## thermal Ru ALD on Ru(0001) using (ethylbenzene)(1,3-butadiene)Ru(0) and (CH₃)₂NNH₂, doses: 10 Pa for 2 s then 100 Pa for 10 s, with 5 s purges, PhEt: ethylbenzene
a mean-field microkinetic model on rev-vdW-DF2 (worse than guessing on published processes) results
remark: this model missed its lab check; the precursor already loosens a ligand as it lands; the model has no sink for the precursor's carbon, so any that stays limits growth; no growth of Ru, with solid C favoured; that may be false, as this functional puts deposition too far uphill; may be a numerical spike
net per-cycle Ru growth at 300 °C: 0.00 atoms/nm²